First-principles data

- InGa3P2Sb2 (space group P-4m2): mBEEF calculated energy gap 0.34 eV
- Al4Te2SeS (space group No. 160): r2SCAN+rVV10 calculated direct gap Eg,dir 1.849 eV